Calculated properties

[r2SCAN+rVV10] Sr2GaSnSe5 (space group Cmc21): states at Fermi level with spin-orbit coupling = 0.39 per eV per atom
[r²SCAN] La2PtAu3Sn4 (space group P-4m2): states at Fermi level with spin-orbit coupling = 0.47 per eV per atom